Computed values

Calculations on a vanadium dopant on an indium site in wurtzite InN (net charge +2 e) with DFT-PBEsol (remark: from a small supercell, whose images affect the defect strongly) yield a distance from V to N (the nearest N) of 1.84 Å and a distance from V to N (the 2nd to 4th nearest N) of 1.87 Å.